crystal & symmetry & system & functional & calculated Eg^dir [eV] \\
\hline
Ca2AuBi & Fm-3m & (110) surface, 10.6 Å film & LAK & 0.429 \\
Pb3Sn2Se4Te (11-20) surface & R3m, no. 160 & film 8.6 angstroms in thickness & HISS & 1.569 \\
Ba2CdZnO2S2 (11-20) surface & P3m1, no. 156 & film 8.2 angstroms in thickness & HISS & 3.881 \\
Ga4AlP3Sb2 & Cm & (010) surface, 4.0 Å film & r2SCAN & 1.983 \\